Calculated properties

DFT-r2SCAN predicts that Ni₂PdGe₄ in No. 166 has a zz component of the Ni electric-field-gradient tensor in its principal axis system of -0.27 ×10²¹ V/m², a Ni quadrupolar asymmetry parameter ηQ of 0.00, a magnitude of e²qQ/h at the Ni site of 1.06 MHz, a Ni NQR frequency ν_NQR (highest line) of 0.529 MHz, a zz component of the Pd electric-field-gradient tensor in its principal axis system of -8.65 ×10²¹ V/m² and a Pd quadrupolar asymmetry parameter ηQ of 0.00.
r2SCAN+rVV10 predicts that (NHXeSF₅)(AsF₆) in No. 2 has a zz component of the As electric-field-gradient tensor in its principal axis system of 3.24 ×10²¹ V/m², an As quadrupolar asymmetry parameter ηQ of 0.11, a magnitude of e²qQ/h at the As site of 24.3 MHz, an As NQR frequency ν_NQR (highest line) of 12.2 MHz, a zz component of the N electric-field-gradient tensor in its principal axis system of -13.0 ×10²¹ V/m² and a N quadrupolar asymmetry parameter ηQ of 0.86.
r2SCAN+U gives TlBiMnF₆ in No. 163 a zz component of the Mn electric-field-gradient tensor in its principal axis system of 1.45 ×10²¹ V/m², a Mn quadrupolar asymmetry parameter ηQ of 0.00, a magnitude of e²qQ/h at the Mn site of 11.6 MHz, a Mn NQR frequency ν_NQR (highest line) of 3.47 MHz, a zz component of the F electric-field-gradient tensor in its principal axis system of 4.28 ×10²¹ V/m² and a F quadrupolar asymmetry parameter ηQ of 0.98.
r2SCAN+rVV10 predicts that BaSb₂O₄ in No. 12 has a zz component of the Ba electric-field-gradient tensor in its principal axis system of -5.44 ×10²¹ V/m², a Ba quadrupolar asymmetry parameter ηQ of 0.80, a magnitude of e²qQ/h at the Ba site of 31.0 MHz and a Ba NQR frequency ν_NQR (highest line) of 17.1 MHz.
r2SCAN+rVV10 gives RbPaAs2 in R-3m a zz component of the Rb electric-field-gradient tensor in its principal axis system of -5.90 ×10²¹ V/m², a Rb quadrupolar asymmetry parameter ηQ of 0.00, a magnitude of e²qQ/h at the Rb site of 19.1 MHz, a Rb NQR frequency ν_NQR (highest line) of 9.53 MHz, a zz component of the Pa electric-field-gradient tensor in its principal axis system of 23.4 ×10²¹ V/m² and a Pa quadrupolar asymmetry parameter ηQ of 0.00.
DFT-r2SCAN predicts that Hf2Zr3Co2 in C2/m has a zz component of the Hf electric-field-gradient tensor in its principal axis system of -6.97 ×10²¹ V/m², a Hf quadrupolar asymmetry parameter ηQ of 0.30, a magnitude of e²qQ/h at the Hf site of 568 MHz, a Hf NQR frequency ν_NQR (highest line) of 121 MHz, a zz component of the Co electric-field-gradient tensor in its principal axis system of 6.52 ×10²¹ V/m² and a Co quadrupolar asymmetry parameter ηQ of 0.36.
DFT-r2SCAN gives Sc5TiAl6 in Immm a zz component of the Ti electric-field-gradient tensor in its principal axis system of -0.93 ×10²¹ V/m², a Ti quadrupolar asymmetry parameter ηQ of 0.56, a magnitude of e²qQ/h at the Ti site of 5.57 MHz and a Ti NQR frequency ν_NQR (highest line) of 1.15 MHz.
r2SCAN+U predicts that ThPuO₄ in No. 166 has a zz component of the Th electric-field-gradient tensor in its principal axis system of 6.13 ×10²¹ V/m², a Th quadrupolar asymmetry parameter ηQ of 0.00, a magnitude of e²qQ/h at the Th site of 461 MHz and a Th NQR frequency ν_NQR (highest line) of 138 MHz.
DFT-r2SCAN predicts that CaCuZn6 in P4/mmm has a zz component of the Ca electric-field-gradient tensor in its principal axis system of 1.28 ×10²¹ V/m², a Ca quadrupolar asymmetry parameter ηQ of 0.00, a magnitude of e²qQ/h at the Ca site of 1.26 MHz, a Ca NQR frequency ν_NQR (highest line) of 0.271 MHz, a zz component of the Cu electric-field-gradient tensor in its principal axis system of 1.60 ×10²¹ V/m² and a Cu quadrupolar asymmetry parameter ηQ of 0.00.
DFT-r2SCAN gives Hf₂TiNi₂Pd₂As₄ in No. 6 a zz component of the Ti electric-field-gradient tensor in its principal axis system of -1.27 ×10²¹ V/m², a Ti quadrupolar asymmetry parameter ηQ of 0.64, a magnitude of e²qQ/h at the Ti site of 7.59 MHz and a Ti NQR frequency ν_NQR (highest line) of 1.56 MHz.
DFT-r2SCAN gives B6P in R-3m a zz component of the P electric-field-gradient tensor in its principal axis system of 8.58 ×10²¹ V/m² and a P quadrupolar asymmetry parameter ηQ of 0.00.
DFT-r2SCAN predicts that SrAgAu₂In in No. 119 has a zz component of the Sr electric-field-gradient tensor in its principal axis system of 4.35 ×10²¹ V/m², a Sr quadrupolar asymmetry parameter ηQ of 0.00, a magnitude of e²qQ/h at the Sr site of 32.1 MHz, a Sr NQR frequency ν_NQR (highest line) of 5.35 MHz, a zz component of the Ag electric-field-gradient tensor in its principal axis system of 0.72 ×10²¹ V/m² and an Ag quadrupolar asymmetry parameter ηQ of 0.00.